First-principles data

rhombohedral double perovskite Ba2LaIrO6 was studied in HSE06 hybrid DFT, where its mean density of states in a window of roughly ±0.4 eV centred on EF equals 0.013 states/eV per atom and its maximum atom-resolved spin moment equals 1.088 Bohr magnetons.
Scandium at the zirconium position in cubic MgZrRhCu (F-43m) (1/8 substitution) was studied in r2SCAN meta-GGA, where its cell length a equals 6.379 Å, its ⟨dNN⟩ (dopant site, 8-fold coordination) equals 2.778 Å and its ΔV/V (per-atom volumes) equals -0.202 %.
HfZr4BN4 (Cm) was studied in DFT (PBEsol), where its mean density of states in a window of roughly ±0.4 eV centred on EF equals 0.273 states/eV per atom and its mixing energy relative to Hf5BN4 and Zr5BN4 in the I4/m structure equals 0.372 meV atom⁻¹.
orthorhombic Ru3PtNi2 (100) (Pmma) (d_slab = 3.7 Å) was studied in r2SCAN meta-GGA, where its calculated bandgap energy equals 0.0 eV.
tetragonal Mg2NbPd3 (110) (P4/mmm) (d_slab = 10.3 Å) was studied in HSE06 hybrid DFT, where its WF equals 4.0 eV.
Within DFT (PBEsol), monoclinic RuCuO4 (P21/c) is found to have a ΔHf of -0.8 eV per atom.
cotunnite-type calcium fluoride was studied in AK13, where its calculated largest spacing between adjacent energy levels near the Fermi level equals 9.171 eV and its calculated E_LUMO − E_HOMO equals 9.171 eV. In the lab, CaF2 (Fm-3m) shows a band gap of 12.0 eV (approximate value).
Within DFT (PBEsol), a neutral vacant gold site (site 3 of 6) in triclinic SrAu10Zn2 (P-1) (supercell size: 26 atoms) is found to have a mean density of states in a window of roughly ±0.4 eV centred on EF of 0.305 states/eV per atom.
Within vdW-DF3-opt2, HfTaSe (P4/nmm) is found to have a mean density of states in a window of roughly ±0.2 eV centred on EF of 0.618 states/eV per atom.
Within HSE06 hybrid DFT, a 2D sheet of monoclinic V2CdCl6 (C2/m) (2 monolayers) (remark: not the ground state) is found to have a maximum atom-resolved spin moment of 2.647 Bohr magnetons.
Within r2SCAN meta-GGA, a neutral vacant indium site (site 4 of 6) in monoclinic In6GaAlN8 (Pm) (supercell size: 32 atoms) is found to have an avg. 1NN radial relaxation around the defect (+ outward, − inward) of 0.184 Å and a maximum host-atom displacement of 0.316 Å.
Within r2SCAN meta-GGA, orthorhombic Zr6MoW3 (Amm2) is found to have a ρ_calc of 10.03 g/cc, a nearest-neighbor distance averaged over all atoms of 2.837 Å, a cell length a of 4.794 Å, a lattice constant b of 4.795 Å, a unit-cell edge length c of 17.21 Å and a W–neighbour distance averaged over the 8 closest atoms of 2.890 Å.
orthorhombic Hg2SnSiAs4 (Fmm2) was studied in r2SCAN meta-GGA, where its mean density of states in a window of roughly ±0.4 eV centred on EF equals 0.145 states/eV per atom.
A 2D sheet of rhombohedral strontium iodide (SrI2) (R-3m) (2 monolayers) was studied in HISS, where its E_vac − E_VBM equals 7.8 eV.
Within r2SCAN meta-GGA, orthorhombic Ga2Al3As3Sb2 (100) (Imm2) (d_slab = 6.2 Å) (remark: doubtful: the gap is so narrow that the bands may be crossed or inverted) is found to have a calculated Eg (direct) of 0.690 eV.
Within DFT-LDA, hexagonal CoNi (11-20) (P-6m2) (d_slab = 3.7 Å) is found to have a mean density of states in a window of roughly ±0.2 eV centred on EF of 1.824 states/eV per atom, a DOS spin polarization near EF of -79.50 % and a maximum atom-resolved spin moment of 1.859 Bohr magnetons.